DFT results

tetragonal Al<sub>2</sub>PdPtLa [#129] / PET-OMat-S (machine-learned potential) / lowest zone-center optical phonon frequency (negative if imaginary): 57.38 cm⁻¹
triclinic AuHSe [#2] / r2SCAN+D3(BJ) / lowest zone-center optical phonon frequency (negative if imaginary): 85.75 cm⁻¹
rhombohedral HgPbSSe [#166] / PET-MAD-S 1.6 (machine-learned potential) / lowest zone-center optical phonon frequency (negative if imaginary): -63.45 cm⁻¹
Sr3As2 [Immm] / PET-OMat-S (machine-learned potential) / lowest zone-center optical phonon frequency (negative if imaginary): 71.95 cm⁻¹
tetragonal PtS, +1.5% biaxial (001) strain at constant perpendicular cell length / GGA-PBEsol / lowest zone-center optical phonon frequency (negative if imaginary): 105.8 cm⁻¹
monoclinic Ni<sub>3</sub>Mn<sub>7</sub> [#12] / SevenNet-l3i5 (machine-learned potential) (remark: not the ground state) / lowest zone-center optical phonon frequency (negative if imaginary): 74.58 cm⁻¹
rhombohedral AlTlF<sub>6</sub> [#148] / vdW-DF-cx / lowest zone-center optical phonon frequency (negative if imaginary): 119.8 cm⁻¹
monoclinic SnMgLi<sub>2</sub>S<sub>4</sub> [#7] / MACE-MPA-0 (machine-learned potential) / lowest zone-center optical phonon frequency (negative if imaginary): 63.13 cm⁻¹
NaIn3As2Se2 [P-4m2] / PET-MAD-S 1.6 (machine-learned potential) / lowest zone-center optical phonon frequency (negative if imaginary): 35.79 cm⁻¹
trigonal V<sub>2</sub>SnHf<sub>2</sub>Se<sub>10</sub> [#164] / LDA / lowest zone-center optical phonon frequency (negative if imaginary): 14.51 cm⁻¹
tetragonal InV<sub>3</sub> [#123] / HISS / lowest zone-center optical phonon frequency (negative if imaginary): 126.7 cm⁻¹
YAlC [Cmcm] / GGA-PBEsol / lowest zone-center optical phonon frequency (negative if imaginary): 158.3 cm⁻¹
trigonal Al<sub>4</sub>NiCo<sub>3</sub> [#156] / rVV10 / lowest zone-center optical phonon frequency (negative if imaginary): 55.04 cm⁻¹
PdS [P63/mmc], -1% biaxial strain in the (0001) plane / LDA / lowest zone-center optical phonon frequency (negative if imaginary): 103.0 cm⁻¹
trigonal ordered Cd<sub>0.75</sub>Zn<sub>0.25</sub>Se<sub>0.25</sub>Te<sub>0.75</sub> [#156] / r²SCAN / lowest zone-center optical phonon frequency (negative if imaginary): 24.05 cm⁻¹
monoclinic AlGaInSe<sub>3</sub> [#8] / PET-OMat-S+D3(BJ) (machine-learned potential) / lowest zone-center optical phonon frequency (negative if imaginary): 41.87 cm⁻¹
tetragonal MnRbS<sub>2</sub> [#119] / GGA-PBEsol (remark: not the ground state) / lowest zone-center optical phonon frequency (negative if imaginary): 86.81 cm⁻¹
tetragonal InIr<sub>4</sub>Ca<sub>2</sub>Si<sub>3</sub> [#115] / SevenNet-l3i5 (machine-learned potential) / lowest zone-center optical phonon frequency (negative if imaginary): 39.93 cm⁻¹
trigonal In<sub>6</sub>NP<sub>4</sub>As [#156] / MACE-MPA-0 (machine-learned potential) / lowest zone-center optical phonon frequency (negative if imaginary): 30.71 cm⁻¹
tetragonal CBrN [#129], 1.5 GPa / PET-OMAD-S+D3(BJ) (machine-learned potential) / lowest zone-center optical phonon frequency (negative if imaginary): 83.57 cm⁻¹
tetragonal BiIn<sub>4</sub>S<sub>3</sub> [#139] / GGA-PBEsol / lowest zone-center optical phonon frequency (negative if imaginary): -32.41 cm⁻¹
rhombohedral Ti<sub>3</sub>NiPt<sub>2</sub> [#160] / PET-OMat-S (machine-learned potential) / lowest zone-center optical phonon frequency (negative if imaginary): 57.75 cm⁻¹
La2Y4Li5Cu [I4/mmm] / SevenNet-l3i5 (machine-learned potential) / lowest zone-center optical phonon frequency (negative if imaginary): -38.44 cm⁻¹
triclinic C<sub>6</sub>H<sub>10</sub>N<sub>22</sub>O<sub>4</sub> [#2], 1.5 GPa / rVV10 / lowest zone-center optical phonon frequency (negative if imaginary): 58.60 cm⁻¹
trigonal ordered MoSSe<sub>0.5</sub>Te<sub>0.5</sub> [#156] / MACE-MPA-0+D3(BJ) (machine-learned potential) / lowest zone-center optical phonon frequency (negative if imaginary): 20.02 cm⁻¹
trigonal Bi<sub>2</sub>MnO<sub>6</sub> [#162] / GGA-PBEsol (remark: not the ground state) / lowest zone-center optical phonon frequency (negative if imaginary): -43.07 cm⁻¹
GdAg2Zn [C2/c] / PET-OMat-S (machine-learned potential) / lowest zone-center optical phonon frequency (negative if imaginary): 32.32 cm⁻¹
monoclinic SiO<sub>2</sub> [#14] / GGA-PBEsol / lowest zone-center optical phonon frequency (negative if imaginary): 15.27 cm⁻¹ / average high-frequency dielectric constant: 2.128 / directionally averaged long-wavelength refractive index: 1.459 [measured: SiO2 (quartz, P3121): refractive index = 1.553 (at 589.3 nm, 293 K); SiO2 (α-quartz, P3121): electronic permittivity = 2.4]
hexagonal Ga<sub>2</sub>PbIr<sub>2</sub> [#194] / GGA-PBEsol / lowest zone-center optical phonon frequency (negative if imaginary): 51.68 cm⁻¹
hexagonal Ni<sub>3</sub>Nb [#194] / SevenNet-l3i5 (machine-learned potential) / lowest zone-center optical phonon frequency (negative if imaginary): 78.64 cm⁻¹
tetragonal AlNi<sub>2</sub>Sc<sub>3</sub> [#123] / HSE / lowest zone-center optical phonon frequency (negative if imaginary): 103.8 cm⁻¹
Cd3Zn2Se4Te [R3m] / GGA-PBEsol / lowest zone-center optical phonon frequency (negative if imaginary): 24.09 cm⁻¹